According to LDA, a Pt substitutional on P in chalcopyrite-type CuPN₂ (25% Pt substitution) (remark: doubtful: the cells may be in different spin or electronic states, so their differences needn't come from the stated change) has a calculated max. energy gap near E_F of 1.185 eV and a calculated E_LUMO − E_HOMO of 0.000 eV.